DFT results

With r2SCAN+rVV10, we obtain for C15H18FeLiN (space group P-1) an electric field gradient Vzz at N of -10.4 ×10²¹ V/m², a quadrupole asymmetry parameter for nitrogen of 0.03, a magnitude of e²qQ/h at the N site of 5.15 MHz and a max. NQR freq. (N) of 3.90 MHz.
With r2SCAN+rVV10, we obtain for Ba6Sb2PSe (space group P2_1/c) an electric field gradient Vzz at Se of -3.45 ×10²¹ V/m² and a quadrupole asymmetry parameter for selenium of 0.91.
Calculations on LaRhPtP (space group P4/nmm) with DFT (r2SCAN) yield an electric field gradient Vzz at La of -2.21 ×10²¹ V/m², a quadrupole asymmetry parameter for lanthanum of 0.00, a magnitude of e²qQ/h at the La site of 11.0 MHz, a max. NQR freq. (La) of 2.36 MHz, an electric field gradient Vzz at Rh of -2.12 ×10²¹ V/m² and a quadrupole asymmetry parameter for rhodium of 0.00.
With DFT (r2SCAN), we obtain for Fe2RhCu (space group I4/mmm) an electric field gradient Vzz at Fe of 2.89 ×10²¹ V/m², a quadrupole asymmetry parameter for iron of 0.00, an electric field gradient Vzz at Rh of -1.81 ×10²¹ V/m², a quadrupole asymmetry parameter for rhodium of 0.00, an electric field gradient Vzz at Cu of 2.49 ×10²¹ V/m² and a quadrupole asymmetry parameter for copper of 0.00.
With DFT (r2SCAN), we obtain for NaSeO2Cl (space group P2_1/m) an electric field gradient Vzz at Na of 0.46 ×10²¹ V/m², a quadrupole asymmetry parameter for sodium of 0.19, a magnitude of e²qQ/h at the Na site of 1.15 MHz, a max. NQR freq. (Na) of 0.578 MHz, an electric field gradient Vzz at Se of -41.0 ×10²¹ V/m² and a quadrupole asymmetry parameter for selenium of 0.51.
Calculations on V2CSe (space group P6_3/mmc) with DFT (r2SCAN) yield an electric field gradient Vzz at Se of 5.32 ×10²¹ V/m² and a quadrupole asymmetry parameter for selenium of 0.00.
Calculations on RbAuCl4 (space group C2/c) with r2SCAN+rVV10 yield an electric field gradient Vzz at Rb of 1.81 ×10²¹ V/m², a quadrupole asymmetry parameter for rubidium of 0.42, a magnitude of e²qQ/h at the Rb site of 5.83 MHz and a max. NQR freq. (Rb) of 3.00 MHz.
Calculations on V2CrSi (space group P4_2/mmc) with DFT (r2SCAN) yield an electric field gradient Vzz at V of 3.29 ×10²¹ V/m², a quadrupole asymmetry parameter for vanadium of 0.26, a magnitude of e²qQ/h at the V site of 4.14 MHz, a max. NQR freq. (V) of 0.881 MHz, an electric field gradient Vzz at Cr of 1.40 ×10²¹ V/m² and a quadrupole asymmetry parameter for chromium of 0.00.
Calculations on Fe2RhPt (space group Cmmm) with DFT (r2SCAN) yield an electric field gradient Vzz at Fe of -1.77 ×10²¹ V/m², a quadrupole asymmetry parameter for iron of 0.69, an electric field gradient Vzz at Rh of 3.32 ×10²¹ V/m² and a quadrupole asymmetry parameter for rhodium of 0.66.
With DFT (r2SCAN), we obtain for Sr2CuAg3 (space group Fmmm) an electric field gradient Vzz at Cu of 3.83 ×10²¹ V/m², a quadrupole asymmetry parameter for copper of 0.01, a magnitude of e²qQ/h at the Cu site of 20.4 MHz and a max. NQR freq. (Cu) of 10.2 MHz.
With r2SCAN+U, we obtain for Fr2NaMoF6 (space group Fm-3m) an electric field gradient Vzz at Fr of 0.00 ×10²¹ V/m², an electric field gradient Vzz at Na of 0.00 ×10²¹ V/m², an electric field gradient Vzz at Mo of 0.00 ×10²¹ V/m², an electric field gradient Vzz at F of 8.01 ×10²¹ V/m² and a quadrupole asymmetry parameter for fluorine of 0.00.
With DFT (r2SCAN), we obtain for Dy2Mn3Cu9P7 (space group P-6) an electric field gradient Vzz at Mn of -1.02 ×10²¹ V/m², a quadrupole asymmetry parameter for manganese of 0.67, a magnitude of e²qQ/h at the Mn site of 8.10 MHz and a max. NQR freq. (Mn) of 2.26 MHz.
Calculations on LaAu2Zn (space group Cmcm) with DFT (r2SCAN) yield an electric field gradient Vzz at La of -2.56 ×10²¹ V/m², a quadrupole asymmetry parameter for lanthanum of 0.45, a magnitude of e²qQ/h at the La site of 12.8 MHz, a max. NQR freq. (La) of 2.68 MHz, an electric field gradient Vzz at Zn of 3.84 ×10²¹ V/m² and a quadrupole asymmetry parameter for zinc of 0.20.
Calculations on SrNb2V2O11 (space group Cm) with DFT (r2SCAN) yield an electric field gradient Vzz at Sr of -5.97 ×10²¹ V/m², a quadrupole asymmetry parameter for strontium of 0.76, a magnitude of e²qQ/h at the Sr site of 44.0 MHz and a max. NQR freq. (Sr) of 6.98 MHz.
Calculations on Cs2Li2UTe4 (space group C2/m) with r2SCAN+rVV10 yield an electric field gradient Vzz at Cs of -4.67 ×10²¹ V/m², a quadrupole asymmetry parameter for cesium of 0.10, a magnitude of e²qQ/h at the Cs site of 0.387 MHz, a max. NQR freq. (Cs) of 0.083 MHz, an electric field gradient Vzz at Li of -0.035 ×10²¹ V/m² and a quadrupole asymmetry parameter for lithium of 0.51.
With DFT (r2SCAN), we obtain for CoSc6Se5 (space group C2/m) an electric field gradient Vzz at Co of 8.20 ×10²¹ V/m², a quadrupole asymmetry parameter for cobalt of 0.34, a magnitude of e²qQ/h at the Co site of 83.3 MHz and a max. NQR freq. (Co) of 17.6 MHz.
With DFT (r2SCAN), we obtain for ScCoNi2C (space group P4/mmm) an electric field gradient Vzz at Sc of 0.64 ×10²¹ V/m², a quadrupole asymmetry parameter for scandium of 0.00, a magnitude of e²qQ/h at the Sc site of 3.38 MHz, a max. NQR freq. (Sc) of 0.725 MHz, an electric field gradient Vzz at Co of -1.73 ×10²¹ V/m² and a quadrupole asymmetry parameter for cobalt of 0.00.
With DFT (r2SCAN), we obtain for V2Pd5Au (space group Pbam) an electric field gradient Vzz at V of 1.45 ×10²¹ V/m², a quadrupole asymmetry parameter for vanadium of 0.35, a magnitude of e²qQ/h at the V site of 1.83 MHz and a max. NQR freq. (V) of 0.387 MHz.
Calculations on La4Pd12Si (space group Im-3m) with DFT (r2SCAN) yield an electric field gradient Vzz at La of -4.62 ×10²¹ V/m², a quadrupole asymmetry parameter for lanthanum of 0.00, a magnitude of e²qQ/h at the La site of 23.0 MHz, a max. NQR freq. (La) of 4.93 MHz and an electric field gradient Vzz at Si of 0.00 ×10²¹ V/m².
With r2SCAN+rVV10, we obtain for VSe2 (space group R-3m) an electric field gradient Vzz at V of -3.89 ×10²¹ V/m², a quadrupole asymmetry parameter for vanadium of 0.00, a magnitude of e²qQ/h at the V site of 4.89 MHz, a max. NQR freq. (V) of 1.05 MHz, an electric field gradient Vzz at Se of -10.0 ×10²¹ V/m² and a quadrupole asymmetry parameter for selenium of 0.00.
With r2SCAN+U, we obtain for KVHSe2O7 (space group P21/m) an electric field gradient Vzz at Se of -34.9 ×10²¹ V/m² and a quadrupole asymmetry parameter for selenium of 0.02.
With DFT (r2SCAN), we obtain for ScHfZrAl (space group Pmmm) an electric field gradient Vzz at Sc of 0.26 ×10²¹ V/m², a quadrupole asymmetry parameter for scandium of 0.47, a magnitude of e²qQ/h at the Sc site of 1.38 MHz, a max. NQR freq. (Sc) of 0.288 MHz, an electric field gradient Vzz at Hf of -5.82 ×10²¹ V/m² and a quadrupole asymmetry parameter for hafnium of 0.23.
Calculations on Rb3K4AgBr8 (space group C2/m) with r2SCAN+rVV10 yield an electric field gradient Vzz at Ag of 4.42 ×10²¹ V/m² and a quadrupole asymmetry parameter for silver of 0.12.
Calculations on La2AuZn4Si3 (space group P-4m2) with DFT (r2SCAN) yield an electric field gradient Vzz at La of -5.10 ×10²¹ V/m², a quadrupole asymmetry parameter for lanthanum of 0.64, a magnitude of e²qQ/h at the La site of 25.4 MHz and a max. NQR freq. (La) of 5.21 MHz.